First-principles data

β-Si3N4(0001) with 6.0 OH/nm² and 6.0 NH/nm², reaction O-H* + Hf(OtBu)4 → O-Hf(OtBu)3* + tBuOH (Hf(OtBu)4 = tetrakis(tert-butoxo)hafnium), 10 Pa gas pressure, 1.50 nm² cell | transition-state theory on ωB97M-V//r2SCAN+rVV10 (remark: r2SCAN+rVV10 missed its lab check on sticking probabilities; the slab has a lower form) | log10 of the net rate per site in s⁻¹ at 150 °C, ignoring competing reactions: 3.1 | log10 of the net rate per site in s⁻¹ at 250 °C, ignoring competing reactions: 1.2 | log10 of the net rate per site in s⁻¹ at 350 °C, ignoring competing reactions: -0.1 | log10 of the net rate per site in s⁻¹ at 450 °C, ignoring competing reactions: -1.0
methylated amorphous SiO2 as a model for SiOCH, with 2.8 Si–CH3 nm⁻² and 1.4 OH nm⁻², reaction OctPO3H2 → C8H18O3P* + H* (by O-H scission, opening one of the surface's Si-O bonds; OctPO3H2 = octylphosphonic acid), 10 Pa gas pressure, 2.90 nm² cell | transition-state theory on HSE06-D3(BJ)//r2SCAN+rVV10 (remark: r2SCAN+rVV10 missed its lab check on sticking probabilities; one patch of a glass that a learned potential made; the product can fall back, so it assumes a further step that takes 1 s; the slab may have a lower form; with estimated vibrations) | log10 of the net rate per site in s⁻¹ at 150 °C, ignoring competing reactions: -16.3 | log10 of the net rate per site in s⁻¹ at 250 °C, ignoring competing reactions: -15.4 | log10 of the net rate per site in s⁻¹ at 350 °C, ignoring competing reactions: -15.9 | log10 of the net rate per site in s⁻¹ at 450 °C, ignoring competing reactions: -16.2
bare Cu(111), reaction Mo(MeCp)(CO)2(NO) → C8H6MoNO3* + H* (by C-H scission; Mo(MeCp)(CO)2(NO) = dicarbonyl(methylcyclopentadienyl)(nitrosyl)molybdenum), 0.88 nm² cell, gas at 10 Pa | transition-state theory on optB88-vdW//r2SCAN+rVV10 (remark: r2SCAN+rVV10 missed its lab check on sticking probabilities; a lower path may exist; assumes that the H is carried off; with estimated vibrations) | log10 of the net rate per site in s⁻¹ at 150 °C, ignoring competing reactions: -10.7 | log10 of the net rate per site in s⁻¹ at 250 °C, ignoring competing reactions: -9.0 | log10 of the net rate per site in s⁻¹ at 350 °C, ignoring competing reactions: -7.9 | log10 of the net rate per site in s⁻¹ at 450 °C, ignoring competing reactions: -7.0
a-Al2O3 with a surface OH coverage of 7.2 per nm², reaction Ru(tmm)(CO)3 → Ru(tmm)(CO)2* + CO (Ru(tmm)(CO)3 = tricarbonyl(trimethylenemethane)ruthenium) at a full inhibitor layer of aniline (bound by aniline + OH* → C6H6N* + H2O; 4.5 per nm²), 10 Pa gas pressure, 1.11 nm² cell | transition-state theory on HSE06-D3(BJ)//r2SCAN+rVV10 (remark: not checked against measurements; a surface atom is drawn up, over an unknown barrier; from a constrained structure, not a true saddle; one patch of a glass that a learned potential made; the final products' energy is unknown; the slab has a lower form; with estimated vibrations) | log10 of the net rate per site in s⁻¹ at 150 °C, ignoring competing reactions: -75.9 | log10 of the net rate per site in s⁻¹ at 250 °C, ignoring competing reactions: -61.5 | log10 of the net rate per site in s⁻¹ at 350 °C, ignoring competing reactions: -51.6
bare W(110), reaction [C4H12NSi]* + Mo(NtBu)2(NMe2)2 → NMe2* + [C4H12NSi]Mo(NtBu)2(NMe2)* (Mo(NtBu)2(NMe2)2 = bis(tert-butylimido)bis(dimethylamido)molybdenum) at a full inhibitor layer of bis(dimethylamino)dimethylsilane (bound by SiMe2(NMe2)2 → SiC4H12N* + C2H6N*; 1.3 per nm²), 1.48 nm² cell, gas at 10 Pa | transition-state theory on r2SCAN+rVV10 (remark: not checked against measurements; a higher saddle may lie on the way; with estimated vibrations) | log10 of the net rate per site in s⁻¹ at 150 °C, ignoring competing reactions: -38.0 | log10 of the net rate per site in s⁻¹ at 250 °C, ignoring competing reactions: -32.0 | log10 of the net rate per site in s⁻¹ at 350 °C, ignoring competing reactions: -27.9
clean Mo(110), reaction Mo(NtBu)2(NMe2)2 → Mo(NtBu)2(NMe2)* + NMe2* (Mo(NtBu)2(NMe2)2 = bis(tert-butylimido)bis(dimethylamido)molybdenum) at a full inhibitor layer of butanal (bound by butanal → C4H7O* + ½ H2; 5.9 per nm²), less one molecule per cell,, 10 Pa gas pressure, 1.54 nm² cell | transition-state theory on optB88-vdW//r2SCAN+rVV10 (remark: not checked against measurements; a structure isn't fully relaxed; from a constrained structure, not a true saddle; the final products' energy is unknown; with estimated vibrations) | log10 of the net rate per site in s⁻¹ at 150 °C, ignoring competing reactions: -55.3 | log10 of the net rate per site in s⁻¹ at 250 °C, ignoring competing reactions: -46.1 | log10 of the net rate per site in s⁻¹ at 350 °C, ignoring competing reactions: -39.9
amorphous WO3 with 4.1 OH per nm² (a model of tungsten's native oxide), reaction O-H* + MoO2Cl2 → O-MoO2Cl* + HCl at a full inhibitor layer of acetic acid (bound by AcOH + OH* → C2H3O2* + H2O; 3.4 per nm²), less one molecule per cell,, 1.46 nm² cell, gas at 10 Pa | transition-state theory on HSE06-D3(BJ)//r2SCAN+rVV10 (remark: not checked against measurements; a structure isn't fully relaxed; one patch of a glass that a learned potential made; with estimated vibrations) | log10 of the net rate per site in s⁻¹ at 250 °C, ignoring competing reactions: -1.6 | log10 of the net rate per site in s⁻¹ at 400 °C, ignoring competing reactions: -1.3 | log10 of the net rate per site in s⁻¹ at 550 °C, ignoring competing reactions: -1.1
native cobalt oxide, modelled as wurtzite CoO(0001) with 5.7 bridging OH/nm², reaction C5H7O2* + H2O → Hacac + OH* at a full inhibitor layer of acetylacetone (enol) (bound by Hacac + OH* → C5H7O2* + H2O; 2.8 per nm²), 10 Pa gas pressure, 1.40 nm² cell | transition-state theory on r2SCAN+rVV10 (remark: this method missed its lab check on layers' densities and losses; a higher saddle may lie on the way; a lower path may exist; includes a rearrangement of the surface; the saddle may be that of another motion) | log10 of the net rate per site in s⁻¹ at 150 °C, ignoring competing reactions: -7.4 | log10 of the net rate per site in s⁻¹ at 250 °C, ignoring competing reactions: -5.0 | log10 of the net rate per site in s⁻¹ at 350 °C, ignoring competing reactions: -3.9 | log10 of the net rate per site in s⁻¹ at 450 °C, ignoring competing reactions: -3.1
hydroxylated m-ZrO2(-111) with 4.5 × 10¹⁴ bridging OH/cm², reaction O-H* + MoCl5 → O-MoCl4* + HCl at a full inhibitor layer of bis(dimethylamino)dimethylsilane (bound by SiMe2(NMe2)2 + H* → SiC4H12N* + C2H7N; 2.3 per nm²), less one molecule per cell,, 10 Pa gas pressure, 1.33 nm² cell | transition-state theory on optB88-vdW//r2SCAN+rVV10 (remark: not checked against measurements; with estimated vibrations) | log10 of the net rate per site in s⁻¹ at 250 °C, ignoring competing reactions: -1.5 | log10 of the net rate per site in s⁻¹ at 400 °C, ignoring competing reactions: 1.9 | log10 of the net rate per site in s⁻¹ at 550 °C, ignoring competing reactions: 3.7
a-InGaZnO4 with a surface OH coverage of 6.9 per nm², reaction Ru(EtCp)2 → Ru(EtCp)* + EtCp* (Ru(EtCp)2 = bis(ethylcyclopentadienyl)ruthenium), 10 Pa gas pressure, 1.16 nm² cell | transition-state theory on HSE06-D3(BJ)//r2SCAN+rVV10 (remark: r2SCAN+rVV10 missed its lab check on sticking probabilities; crowded by its periodic images; one patch of a glass that a learned potential made; the product can fall back, so it assumes a further step that takes 1 s; the saddle covers only part of the step; the slab has a lower form; with estimated vibrations) | log10 of the net rate per site in s⁻¹ at 150 °C, ignoring competing reactions: -24.0 | log10 of the net rate per site in s⁻¹ at 250 °C, ignoring competing reactions: -21.1 | log10 of the net rate per site in s⁻¹ at 350 °C, ignoring competing reactions: -20.1 | log10 of the net rate per site in s⁻¹ at 450 °C, ignoring competing reactions: -19.3
amorphous TiO2 with 4.1 OH per nm², reaction O-H* + Ru(tmm)(CO)3 → O-Ru(CO)3(tmm·H)* (Ru(tmm)(CO)3 = tricarbonyl(trimethylenemethane)ruthenium) at a full inhibitor layer of pyridine (bound by pyridine + H* → C5H6N*; 1.4 per nm²), less one molecule per cell,, 1.46 nm² cell, gas at 10 Pa | transition-state theory on r2SCAN+rVV10 (remark: not checked against measurements; one patch of a glass that a learned potential made; the product can fall back, so it assumes a further step that takes 1 s; with estimated vibrations) | log10 of the net rate per site in s⁻¹ at 150 °C, ignoring competing reactions: -4.2 | log10 of the net rate per site in s⁻¹ at 250 °C, ignoring competing reactions: -5.8 | log10 of the net rate per site in s⁻¹ at 350 °C, ignoring competing reactions: -7.1
bare Ru(0001), reaction SiMe3(NHSiMe3) → SiMe3* + NHSiMe3* (SiMe3(NHSiMe3) = hexamethyldisilazane), 1.01 nm² cell, gas at 10 Pa | transition-state theory on r2SCAN+rVV10 (remark: this method missed its lab check on sticking probabilities; crowded by its periodic images; from a constrained structure, not a true saddle; the product can fall back, so it assumes a further step that takes 1 s; with estimated vibrations) | log10 of the net rate per site in s⁻¹ at 150 °C, ignoring competing reactions: 4.3 | log10 of the net rate per site in s⁻¹ at 250 °C, ignoring competing reactions: 4.1 | log10 of the net rate per site in s⁻¹ at 350 °C, ignoring competing reactions: 1.8 | log10 of the net rate per site in s⁻¹ at 450 °C, ignoring competing reactions: -0.5
amorphous MoO3 with 4.1 × 10¹⁴ OH/cm² (model of Mo native oxide), reaction MoOF4 → MoOF3* + F*, 10 Pa gas pressure, 1.46 nm² cell | transition-state theory on optB88-vdW//r2SCAN+rVV10 (remark: r2SCAN+rVV10 missed its lab check on sticking probabilities; from a constrained structure, not a true saddle; one patch of a glass that a learned potential made; the product can fall back, so it assumes a further step that takes 1 s; with estimated vibrations) | log10 of the net rate per site in s⁻¹ at 150 °C, ignoring competing reactions: -5.2 | log10 of the net rate per site in s⁻¹ at 250 °C, ignoring competing reactions: -6.7 | log10 of the net rate per site in s⁻¹ at 350 °C, ignoring competing reactions: -7.7 | log10 of the net rate per site in s⁻¹ at 450 °C, ignoring competing reactions: -8.4
amorphous Si2N2O with 1.7 NH2, 3.4 OH and 3.4 NH per nm², reaction OH* + BuSH → SBu* + H2O (BuSH = butanethiol), 1.18 nm² cell, gas at 10 Pa | transition-state theory on r2SCAN+rVV10 (remark: this method missed its lab check on sticking probabilities; its edge-sharing tetrahedra may be unusually reactive; one patch of a glass that a learned potential made; the slab has a lower form; with estimated vibrations) | log10 of the net rate per site in s⁻¹ at 150 °C, ignoring competing reactions: -12.9 | log10 of the net rate per site in s⁻¹ at 250 °C, ignoring competing reactions: -10.7 | log10 of the net rate per site in s⁻¹ at 350 °C, ignoring competing reactions: -9.2 | log10 of the net rate per site in s⁻¹ at 450 °C, ignoring competing reactions: -8.1
amorphous HfO2 with 6.7 OH per nm², reaction O-H* + MoCl5 → O-MoCl4* + HCl at a full inhibitor layer of butylphosphonic acid (bound by BuPO3H2 + OH* → PC4H10O3* + H2O; 3.3 per nm²), less one molecule per cell,, 1.19 nm² cell, gas at 10 Pa | transition-state theory on rev-vdW-DF2//r2SCAN+rVV10 (remark: not checked against measurements; a product has no bond to the surface, and might desorb; from a constrained structure, not a true saddle; one patch of a glass that a learned potential made; the separated products may be too high; with estimated vibrations) | log10 of the net rate per site in s⁻¹ at 250 °C, ignoring competing reactions: 3.7 | log10 of the net rate per site in s⁻¹ at 400 °C, ignoring competing reactions: 2.5 | log10 of the net rate per site in s⁻¹ at 550 °C, ignoring competing reactions: 1.7
clean TiN(100) surface, reaction Ru(dmbd)(CO)3 → Ru(CO)3* + dmbd* (Ru(dmbd)(CO)3 = tricarbonyl(2,3-dimethylbutadiene)ruthenium), 10 Pa gas pressure, 1.16 nm² cell | transition-state theory on r2SCAN+rVV10 (remark: this method missed its lab check on sticking probabilities; crowded by its periodic images; from a constrained structure, not a true saddle; with estimated vibrations) | log10 of the net rate per site in s⁻¹ at 150 °C, ignoring competing reactions: 4.0 | log10 of the net rate per site in s⁻¹ at 250 °C, ignoring competing reactions: 4.1 | log10 of the net rate per site in s⁻¹ at 350 °C, ignoring competing reactions: 4.1 | log10 of the net rate per site in s⁻¹ at 450 °C, ignoring competing reactions: 3.5
Cl-terminated Si0.5Ge0.5(100)-(2×1) (one Cl per dimer atom), reaction Cl* + GeH4 → H* + GeH3Cl, 10 Pa gas pressure, 1.22 nm² cell | transition-state theory on r2SCAN+rVV10 (remark: this method missed its lab check on sticking probabilities; one random arrangement of the alloy) | log10 of the net rate per site in s⁻¹ at 150 °C, ignoring competing reactions: -13.7 | log10 of the net rate per site in s⁻¹ at 250 °C, ignoring competing reactions: -10.7 | log10 of the net rate per site in s⁻¹ at 350 °C, ignoring competing reactions: -8.7 | log10 of the net rate per site in s⁻¹ at 450 °C, ignoring competing reactions: -7.2
clean Pt(111), reaction MoCl5 → MoCl4* + Cl* at a full inhibitor layer of acetic acid (bound by AcOH → C2H3O2* + ½ H2; 7.2 per nm²), 10 Pa gas pressure, 1.67 nm² cell | transition-state theory on rev-vdW-DF2//r2SCAN+rVV10 (remark: not checked against measurements; a surface atom is drawn up, over an unknown barrier; an inhibitor lifts off the surface, over an unknown barrier; an unconfirmed saddle; each molecule is taken to wait as the bound ion; includes a rearrangement of the surface; the adsorbed precursor is ionized, so this holds only at about one per cell; the inhibitors move aside, over an unknown barrier; the product can fall back, so it assumes a further step that takes 1 s; with estimated vibrations) | log10 of the net rate per site in s⁻¹ at 250 °C, ignoring competing reactions: -16.1 | log10 of the net rate per site in s⁻¹ at 400 °C, ignoring competing reactions: -15.6 | log10 of the net rate per site in s⁻¹ at 550 °C, ignoring competing reactions: -15.2